Simulation summary

HSE06 ΔSCF on r2SCAN+rVV10 geometries predicts that a C atom (in a molecule with no bond to the surface; bonded to H and 2 C; one of 5 alike) of intact adsorbed SiPh(OMe)3 on α-cristobalite SiO2(101) with 2.4 OSiMe3 and 2.4 OH per nm² (coverage 0.61 per nm²) (remark: its lab check passed, but had no case like this; one of several forms of this termination) has a binding energy Eb of the carbon 1s level with respect to the vacuum level of the surface without adsorbates (calibrated to one measured line) of 290.04 eV.

rev-vdW-DF2//r2SCAN+rVV10 predicts that the removal of one surface atom as H2O(g) on amorphous HfO2 with 6.7 OH/nm² after adsorption of 6.7 HCl/nm² (cell area 1.20 nm²) (remark: not checked against measurements; a rebuilt layer, which a real surface needn't reach; an upper bound; one patch of a glass that a learned potential made) has an energy cost of removal at the easiest site found, with any ligands abstracted from the surface of 1.08 eV.

r2SCAN molecular dynamics gives one impact of a neutral 25 eV Kr atom on bare TiN(100) (incident along the normal, on a line that passes 1.08 Å from N at the top and 1.12 Å from Ti 0.2 Å below the top, slab at 0 K, depths below the host's highest atom, negative above it) (remark: one trajectory, not a mean) an instantaneous slab kinetic energy (t = 1.3 fs) of 0.00 eV, an instantaneous slab kinetic energy (t = 9.8 fs) of 0.00 eV, an instantaneous slab kinetic energy (t = 18.4 fs) of 0.00 eV, an instantaneous slab kinetic energy (t = 27.1 fs) of 0.07 eV, an instantaneous slab kinetic energy (t = 36.4 fs) of 1.24 eV and an instantaneous slab kinetic energy (t = 43.3 fs) of 4.42 eV.

ωB97M-V/SMD//B3LYP-D4 gives the first transition state in the aqueous cleavage of the Si-O bond of Si(OH)2-O in the ring Si(OH)2O(SiH2O)2 (a cluster model of strained SiO2) by H2PO4⁻ (3 further explicit waters, etchant at 1 mol/L, associative path; at this point: Si-O forms) a Wiberg bond index (WBI) for the Si-O bond to the departing group of 0.69, an intrinsic atomic orbital (IAO) charge on the Si center of 1.89 e, an IAO charge q(O) of the leaving atom of -1.02 e and a forming-bond Si–O Wiberg index of 0.21.

LAK on r2SCAN geometries predicts that an O atom (bonded to 4 Zn; 3.86 Å from the defect) at an O vacancy (charge 0; the missing O was bonded to 4 Zn; nearest metals Zn at 1.5 Å, Zn at 1.8 Å, Zn at 1.9 Å, Zn at 2.5 Å and Zn at 3.3 Å) in amorphous Ga-Zn oxide (Ga:Zn = 1:5) (remark: such values missed their lab check; a learned potential made the glass) has a C_Q(¹⁷O) of 2.08 MHz.

harmonic transition-state theory on optB88-vdW//rev-vdW-DF2 gives N2O* → NO* + N* on Ru(0001) at a MeCp precoverage of 1.9 nm⁻² (A = 1.59 nm²) (remark: the same calculation in rev-vdW-DF2 missed its lab check on clean surfaces' barriers) a log₁₀ of the forward rate constant kf (s⁻¹) at 200 °C of 11.3, a log₁₀ of the forward rate constant kf (s⁻¹) at 300 °C of 11.6, a log₁₀ of the forward rate constant kf (s⁻¹) at 400 °C of 11.8, a log10 of the reverse reaction rate per site in s⁻¹ at unit coverages and 300 °C of -7.2 and a log10 of the reactive sticking probability at 300 °C, assuming no blocking by the layer of 0.0.

RPBE//rev-vdW-DF2 gives adsorbed CH3C(CH2)NCH2 on Ni–Si-terminated NiSi(010) (lattice constants ordered b < a < c) (remark: the same calculation in rev-vdW-DF2 missed its lab check on binding energies) a Gibbs adsorption energy within the harmonic approximation at 200 °C and 10 Pa of -0.63 eV, a Gibbs adsorption energy within the harmonic approximation at 300 °C and 10 Pa of -0.33 eV and a Gibbs adsorption energy within the harmonic approximation at 400 °C and 10 Pa of -0.02 eV.

r2SCAN on HSE06 geometries predicts that a pair made of a substitutional Zn impurity and the Na interstitial (Zn_Si–Na_i) in elemental silicon-I (charge 0, spin 1/2, about Cs symmetry, nucleus: Si with 4 Si at 2.35 to 2.36 Å, 6.05 Å from the atom with the most spin) (remark: probably depends on the cell's size) has a net unpaired spin inside the atomic Voronoi polyhedron of 0.024 electrons.

HSE06 on r2SCAN geometries predicts that an O atom (bonded to 3 In; 3.76 Å from the defect) at interstitial H (charge -1; as H on metal; nearest metals Zn at 1.6 Å, Ga at 1.8 Å, In at 3.1 Å, In at 3.3 Å and In at 3.3 Å) in amorphous oxide with a metal composition of In:Ga:Zn = 3:1:1 (remark: such values missed their lab check; a learned potential made the glass; usually not the lowest form at this charge) has a C_Q(¹⁷O) of 6.05 MHz.

r2SCAN molecular dynamics predicts that the recoil ejection of Pt from the surface of bare Pt(111) (kick along the outward normal to the Pt atom, which has 9 Pt-Pt bonds to the surface and is outermost, 0.80 nm² cell at 0 K, one trajectory after a recoil of 7.781 eV) has a site-projected magnetic moment of the Pt (atomic spheres) at 204.23 fs of 1.37 μ_B and a site-projected magnetic moment of the Pt (atomic spheres) at 270.23 fs of 1.52 μ_B.

rev-vdW-DF2 predicts that IrCp(CO)2 adsorbed on Ir(100) (remark: an adsorbate's ring lies on the surface, and has nearly left its metal) has a change in zero-point vibrational energy (ZPVE) upon adsorption of -0.07 eV, a Bader net charge Q_ads of -0.23 e, an adsorption-induced work function change at a coverage of one adsorbate per 1.86 nm² of -0.38 eV and a maximum harmonic vibrational wavenumber of the adsorbate of 3044 cm-1.

r2SCAN meta-GGA predicts that an In atom (with a share of the trapped electrons; neighbours O at 2.09, 2.09, 2.14 and 2.63 Å; nearest metal In at 2.88 Å; 2.19 Å from the defect) at an O vacancy (charge 0; the missing O was bonded to 4 In; nearest metals In at 1.7 Å, In at 2.2 Å, In at 2.3 Å, In at 2.6 Å and In at 3.8 Å) in amorphous In2O3 (remark: a learned potential made the glass; it may ionize in a larger cell; includes a lasting rearrangement of the glass) has a number of s electrons gained within the atom's sphere on introducing the defect of 0.13.

r2SCAN meta-GGA predicts that an added argon atom in amorphous WN (in one cell, at the most stable site, with nearby atoms W 2.54, N 2.59, N 2.62, N 2.64, N 2.68, W 2.90, W 2.92, W 3.15, W 3.19 Å away) (remark: a most stable site has a host atom moved to another place, and a lower one may have been missed; a learned potential made the glass) has a QTAIM charge on Ar of -0.06 e, an approximate partial atomic volume of argon of 12.0 Å^3 and a greatest distance moved by a host atom (one of the nitrogen atoms) of 1.54 Å.

PBEsol on HSE06 geometries gives the Ti interstitial (Ti_i) in zinc blende gallium monoarsenide (charge +1, spin 3/2, about Td symmetry, nucleus: As with 4 Ga at 2.39 to 2.46 Å, 5.02 Å from the atom with the most spin, mean of 4 alike) a quadrupole coupling constant e²qQ/h of ⁷⁵As of 35.5 MHz and a net unpaired spin inside the atomic Voronoi polyhedron of 0.000 electrons.

r2SCAN meta-GGA gives an In atom (bonded to 5 O; 3.43 Å from the defect) at an O vacancy holding one H (charge +1; as H on metal; the missing O was bonded to 3 In; nearest metals In at 2.0 Å, In at 2.3 Å, In at 3.4 Å, In at 3.6 Å and In at 3.8 Å) in In-Zn-O in the amorphous phase (In:Zn at. ratio 2:1) (remark: such values missed their lab check, which had only other elements; a learned potential made the glass) a ¹¹⁵In NMR quadrupolar coupling parameter C_Q of 119 MHz and an EFG asymmetry parameter η of 0.22.

PBEsol ΔSCF on r2SCAN+rVV10 geometries predicts that an S atom (in SH; bonded to H, and to La of the surface; accepting 5 H bonds from O) of reacted H2S (split into SH (on La) and H (on O)) on hydroxylated (0001) surface of hexagonal La2O3 with 10.0 OH groups per nm² (adsorbed at an areal density of 0.83/nm²) (remark: not checked against measurements; one of several forms of this termination; the surface is metastable, as it has a lower form; other products may be lower; a little less sure, as it converged slowly) has a S 2p3/2 core-level shift with respect to S bound to 2 H atoms in gaseous H2S of -5.23 eV.

BEEF-vdW on rev-vdW-DF2 geometries gives an ordered monolayer of the carboxylic acid C12H22O2 (R-COOH → RCOO* + H*, R = undec-10-enyl, H* on a surface anion) on unpassivated (110) face of rutile-structured TiO2 (remark: this kind of calculation missed its lab check; sensitive to the slab's thickness; at one density or more, not every molecule is bonded to the surface; at one density or more, protons moved, so the layer isn't quite the equation's product) a SAM packing density with the lowest energy per adsorbate (2.61 vs 3.49 vs 5.23) of 2.61 molecules/nm².

LAK on r2SCAN geometries predicts that a Zn atom (bonded to 4 O; 3.75 Å from the defect) at interstitial H (charge -1; as H on metal; nearest metals Zn at 1.6 Å, Zn at 1.7 Å, In at 3.3 Å, Zn at 3.5 Å and In at 3.6 Å) in amorphous In-Zn oxide (In:Zn = 1:1) (remark: such values missed their lab check; a learned potential made the glass; usually not the lowest form at this charge) has a C_Q(⁶⁷Zn) of 17.9 MHz.

r2SCAN + T-matrix gives the carbon monovacancy (V_C) in 4H-carborundum [P63mc] (4H polytype, +2 charge state at the carbon h site) (remark: not checked against measurements; the defect's scattering is probably a little low; a charged defect's resonance can depend on the cell's size; a lower structure may have been missed; this charge state may not be the stable one) a lowest-lying phonon scattering resonance frequency, phase-shift derived, sharp or broad of 5.8 THz.

r2SCAN+rVV10 predicts that the reaction Ge-Se + HF → Ge-F + H-Se of one molecule with one Ge-Se bond in a-GeSe (one site chosen for a low-lying TS, d(Ge–Se) = 2.55 Å, ∠Ge–Se–Ge = 107°, 2 Se on the attacked Ge, 2 Ge on the leaving Se) (remark: a learned potential made the glass; the attacked bond doesn't fully break) has a ZPE correction to the TS energy (relative to the gas-phase molecule and the empty glass) of -0.07 eV and a zero-point energy correction to the reaction energy (relative to the free gas and the empty glass) of -0.01 eV.

RPBE//r2SCAN+rVV10 gives the etch step HBr(g) → Br (on 1 Zr) + H (on 1 O) (HBr splitting its H-Br bond, starting over Zr and O) on fluorinated monoclinic ZrO2(001), with 7.5 bridging F per nm² (in-plane cell area of 1.07 nm²) (remark: not checked against measurements) a ΔE_rxn from isolated reactants to product of -0.47 eV.

HSE06 hybrid DFT predicts that a pair made of Ti on the Al site and the H interstitial (Ti_Al–H_i) in 2H-aluminium nitride (total magnetization (μB): 0 for q = +2, 1 for q = +1, metastable minimum for q = +1) (remark: one charge is never the lowest (negative U); the pair isn't bound at some charges; such energies were too low in their lab check) has a vertical emission energy for radiative electron capture at charge state +2 of 1.68 eV, a vertical absorption energy for exciting an electron from the defect at charge +1 to the conduction band of 3.42 eV, an Eem^vert (h⁺ capture, initial q = +1) of 2.17 eV and an E_abs for hole photoemission to the valence band from q = +2 (vertical) of 3.91 eV.

rev-vdW-DF2 predicts that the reaction Ni(CH2CHCH2)(Cp)* → Ni(CH2CHCH2)* + (Cp)* on Ni-terminated δ-Ni2Si(100) (axes b < a < c) precovered with 5.7 CH3 per nm² (1.05 nm² cell) (remark: this method missed its lab check on clean surfaces' barriers; the layer rearranges into a higher form than its reference, and a lower one may exist; no saddle, and the path may rise further) has a peak energy of the proposed reaction pathway with respect to the adsorbed reactant of 0.73 eV.

r2SCAN meta-GGA gives Sb on Al's site in AuAl2 [Fm-3m] (rich limits set by the pure elements or spontaneous vacancies, ignoring other compounds) (remark: not checked against measurements) a solution energy of Sb under Au-rich conditions, relative to bulk Sb of 0.59 eV and a solution energy of Sb under Al-rich conditions, relative to bulk Sb of 1.32 eV.